Simulation summary

Task: estimate the GW (G0W0 from PBE) result for TiSiO4 in F-43m (at 4 GPa).
Answer: calculated minimum direct energy gap 7.221 eV